Computed values

We ran r2SCAN on MgZnMn4S8 in #119 and found that its relative change in magnetic moment per unit volumetric strain, (dM/M)/(dV/V) is 0.39 and its bulk modulus under hydrostatic loading is 77.0 GPa.
We ran r2SCAN+U on YMn2O6 in #162 and found that its relative change in magnetic moment per unit volumetric strain, (dM/M)/(dV/V) is 0.81 and its bulk modulus under hydrostatic loading is 163 GPa.